DFT results

orthorhombic SrCaO$_2$ (#62) | DFT (LDA) | reciprocal of the direction-averaged inverse hole effective mass: 1.219 m_e | energy difference ΔE with respect to the P-6m2 phase: -17.09 meV atom⁻¹
rhombohedral In$_2$SeS (#160) | PBE+D3 | reciprocal of the direction-averaged inverse hole effective mass: 0.214 m_e